When one HF molecule on a freestanding h-BN monolayer with one hydrogen-passivated nanopore (a six-atom hexagon removed, 6 rim atoms, one H per rim atom) is calculated with RPBE-D3(0) on r2SCAN+rVV10 geometries (remark: r2SCAN+rVV10 missed its lab check on the few such cases measured), the adsorption energy (in its physisorption well, negative if bound) is -0.280 eV.
When AlMe2Cl adsorbed on α-cristobalite SiO2(101) with 4.9 Si-CH3 per nm² (intact molecule, surface coverage 0.61 nm^-2) is calculated with r2SCAN+rVV10 (remark: not checked against measurements), the adsorption energy (against half a free [AlMe2Cl]2 molecule) is 0.27 eV.
We ran rev-vdW-DF2 on Al(CH3)2Cl/Nb(110) (clean surface) (intact molecule, surface coverage 0.81 nm^-2) (remark: the same calculation in r2SCAN+rVV10 missed its lab check; at best metastable, as a reacted form is lower in r2SCAN+rVV10) and found that its adsorption energy (against half a free [AlMe2Cl]2 molecule) is -1.31 eV.
We ran HSE06-D3//r2SCAN+rVV10 on AlMe2Cl adsorbed on bare 4H-SiC(11-20) (intact molecule, surface coverage 0.93 nm^-2) (remark: the same calculation in r2SCAN+rVV10 missed its lab check) and found that its adsorption energy (against half a free [AlMe2Cl]2 molecule) is -3.04 eV.
When AlMe2Cl adsorbed on chlorinated α-Al2O3(0001), with 5.1 terminal Cl and 5.1 bridging OH per nm² (intact molecule, surface coverage 0.73 nm^-2) is calculated with ωB97M-V//r2SCAN+rVV10 (remark: not checked against measurements), the adsorption energy (against half a free [AlMe2Cl]2 molecule) is -0.16 eV.
When the reaction GaCl(g) → GaCl* (adsorption of a growth species) on H/GaP(001)-(2×2) (one H on each dimer, 1.18 nm² cell) is calculated with r2SCAN+rVV10 (remark: not checked against measurements), the adsorption energy (negative if bound) is -0.77 eV.
We ran r2SCAN+rVV10 on AlCl3 adsorbed on AlN(0001), with OH on three in four of the top Al atoms and H2O on the rest (coverage 1.00 per nm², intact) (remark: not checked against measurements; the slab has an unscreened polarization field; the surface is metastable, as it has a lower form; a bond of the surface opens) and found that its adsorption energy (against half a free Al2Cl6 molecule) is -2.23 eV.
When Me2AlCl on Cl-terminated Si(111) (one Cl per top-layer Si atom) (intact molecule, surface coverage 0.87 nm^-2) is calculated with r2SCAN+rVV10 (remark: not checked against measurements), the adsorption energy (against half a free [AlMe2Cl]2 molecule) is 0.34 eV.
When the carbon atom adsorbed on the (110) surface of tungsten (C areal density 1.8 nm⁻², minimum-energy site) is calculated with BEEF-vdW on rescaled rev-vdW-DF2 geometries (remark: the same calculation in rev-vdW-DF2 missed its lab check on pure metals), the adsorption energy (C taken from gaseous CH4 minus 2 H2, negative if exothermic) is 0.89 eV.
We ran r2SCAN+rVV10 on rescaled rev-vdW-DF2 geometries on the phosphorus atom adsorbed on the (110) surface of rhodium (P areal density 1.6 nm⁻², minimum-energy site) (remark: the same calculation in rev-vdW-DF2 missed its lab check on pure metals) and found that its adsorption energy (P taken from gaseous PH3 minus 3/2 H2, negative if exothermic) is -2.79 eV.
When BH3 adsorbed on hydroxylated monoclinic ZrO2(-111) with 4.5 × 10¹⁴ bridging OH per cm² (intact molecule, surface coverage 0.75 nm^-2) is calculated with r2SCAN+rVV10 (remark: not checked against measurements; a bond of the surface opens), the adsorption energy (against half a free B2H6 molecule) is -1.15 eV.
When atomic S on the Al-terminated θ-CuAl2(001) surface (S areal density 1.4 nm⁻², minimum-energy site) is calculated with BEEF-vdW on rescaled rev-vdW-DF2 geometries (remark: the same calculation in rev-vdW-DF2 missed its lab check on pure metals), the adsorption energy (S taken from gaseous H2S minus H2, negative if exothermic) is -2.18 eV.
We ran RPBE-D3(0) on r2SCAN+rVV10 geometries on one Kr atom on free-standing monolayer h-BN with a six-atom hole (one ring) whose 6 rim atoms each carry one H (remark: r2SCAN+rVV10 missed its lab check on the few such cases measured) and found that its adsorption energy (in its physisorption well, negative if bound) is -0.119 eV.
We ran rev-vdW-DF2 on the nitrogen atom adsorbed on the (111) surface of platinum (N areal density 2.1 nm⁻², minimum-energy site) (remark: this method missed its lab check on pure metals) and found that its adsorption energy (N taken from gaseous NH3 minus 3/2 H2, negative if exothermic) is 1.01 eV.
When an adsorbed Cl atom on Al3Sc(111) with mixed Al–Sc termination (Cl areal density 1.1 nm⁻², minimum-energy site) is calculated with RPBE on rescaled rev-vdW-DF2 geometries (remark: the same calculation in rev-vdW-DF2 missed its lab check on pure metals), the adsorption energy (Cl taken from gaseous HCl minus ½ H2, negative if exothermic) is -1.25 eV.
When atomic P on the Si-terminated tetragonal MoSi2(112) surface (P areal density 1.2 nm⁻², minimum-energy site) is calculated with BEEF-vdW on rescaled rev-vdW-DF2 geometries (remark: the same calculation in rev-vdW-DF2 missed its lab check on pure metals), the adsorption energy (P taken from gaseous PH3 minus 3/2 H2, negative if exothermic) is -1.00 eV.
We ran ωB97M-V//r2SCAN+rVV10 on AlMe2Cl adsorbed on GaN(10-10), with one OH on each top Ga and one H on each top N (intact molecule, surface coverage 1.01 nm^-2) (remark: not checked against measurements) and found that its adsorption energy (against half a free [AlMe2Cl]2 molecule) is -1.24 eV.
We ran rev-vdW-DF2 on BH3 on an otherwise clean Co(0001) surface (intact molecule, surface coverage 1.19 nm^-2) (remark: the same calculation in r2SCAN+rVV10 missed its lab check) and found that its adsorption energy (against half a free B2H6 molecule) is -1.30 eV.
We ran rev-vdW-DF2//r2SCAN+rVV10 on BH3-adsorbed hydroxylated anatase TiO2 (001) surface, 4.7 terminal OH groups/nm² (intact molecule, surface coverage 0.78 nm^-2) (remark: not checked against measurements; the real surface's reconstruction is left out; at best metastable, as a reacted form is lower in r2SCAN+rVV10) and found that its adsorption energy (against half a free B2H6 molecule) is -0.14 eV.
We ran RPBE-D3//r2SCAN+rVV10 on AlCl3/m-WO3(001) (clean surface) (intact molecule, surface coverage 0.92 nm^-2) (remark: not checked against measurements) and found that its adsorption energy (against half a free Al2Cl6 molecule) is -0.80 eV.
We ran ωB97M-V//r2SCAN+rVV10 on AlMe3 adsorbed on bare monoclinic HfO2(001) (intact molecule, surface coverage 0.95 nm^-2) (remark: not checked against measurements; the surface is metastable, as it has a lower form; at best metastable, as a reacted form is lower in r2SCAN+rVV10) and found that its adsorption energy (against half a free Al2Me6 molecule) is -1.95 eV.
When atomic oxygen adsorbed on the aluminum-terminated (110) surface of Al3Ta (O areal density 1.4 nm⁻², minimum-energy site) is calculated with r2SCAN+rVV10 on rescaled rev-vdW-DF2 geometries (remark: the same calculation in rev-vdW-DF2 missed its lab check on pure metals), the adsorption energy (O taken from gaseous H2O minus H2, negative if exothermic) is -1.66 eV.
When Me2AlCl on Cl-terminated Ge(111) (one Cl per top-layer Ge atom) (intact molecule, surface coverage 0.80 nm^-2) is calculated with HSE06-D3//r2SCAN+rVV10 (remark: not checked against measurements), the adsorption energy (against half a free [AlMe2Cl]2 molecule) is 0.28 eV.
We ran vdW-DF2 on BH3 adsorbed on bare NiSi(010), in the setting Pnma, whose b is the shortest axis (coverage 0.89 per nm², intact) (remark: not checked against measurements; the thin slab distorts; the surface is metastable, as it has a lower form) and found that its adsorption energy (against half a free B2H6 molecule) is -0.09 eV.
When one HF molecule on free-standing single-layer graphene with one O-substituted nanopore (six C atoms of one ring removed, 6 edge C → O) is calculated with r2SCAN+rVV10 (remark: r2SCAN+rVV10 missed its lab check on the few such cases measured), the adsorption energy (in its physisorption well, negative if bound) is -0.296 eV and the barrier to pass through the sheet from its physisorption well is 0.129 eV.
When atomic N on the Si-terminated C54-TiSi2(111) surface (axes a < b < c, 1.5 N atoms/nm², most stable site) is calculated with rev-vdW-DF2 (remark: this method missed its lab check on pure metals; the clean surface is partly reconstructed), the adsorption energy (N taken from gaseous NH3 minus 3/2 H2, negative if exothermic) is -0.47 eV.
We ran rev-vdW-DF2//r2SCAN+rVV10 on AlMe3 adsorbed on hydroxylated wurtzite ZnO(10-10), with 3.0 terminal OH, 3.0 bridging OH and 3.0 H2O per nm² (coverage 0.75 per nm², intact) (remark: not checked against measurements; a bond of the surface opens) and found that its adsorption energy (against half a free Al2Me6 molecule) is -0.90 eV.
When the reaction As2(g) → As2* (adsorption of a growth species) on clean Si(001)-(2×1) with its surface layer replaced by As (in-plane supercell area 2.36 nm²) is calculated with r2SCAN+rVV10 (remark: not checked against measurements; includes a rearrangement of the surface), the adsorption energy (negative if bound) is -0.52 eV.
We ran RPBE on rescaled rev-vdW-DF2 geometries on atomic Cl on the stepped Ir(211) surface (Cl areal density 1.4 nm⁻², minimum-energy site) (remark: the same calculation in rev-vdW-DF2 missed its lab check on pure metals) and found that its adsorption energy (Cl taken from gaseous HCl minus ½ H2, negative if exothermic) is -1.25 eV.
We ran rev-vdW-DF2 on atomic phosphorus adsorbed on the silicon-terminated (111) surface of CoSi2 (P areal density 2.0 nm⁻², minimum-energy site) (remark: this method missed its lab check on pure metals; the thin clean slab is slightly more stable with its upper planes slid) and found that its adsorption energy (P taken from gaseous PH3 minus 3/2 H2, negative if exothermic) is -0.63 eV.
When AlMe2Cl adsorbed on bare α-MoO3(010) (intact molecule, surface coverage 0.77 nm^-2) is calculated with r2SCAN+rVV10 (remark: not checked against measurements; the gap nearly closes, so it's sensitive to the cell and method; at best metastable, as a reacted form is lower in r2SCAN+rVV10), the adsorption energy (against half a free [AlMe2Cl]2 molecule) is -0.19 eV.
When AlMe3 adsorbed on bare zinc-blende ZnS(110) (coverage 0.82 per nm², intact) is calculated with r2SCAN+rVV10 (remark: this method missed its lab check), the adsorption energy (against half a free Al2Me6 molecule) is -0.66 eV.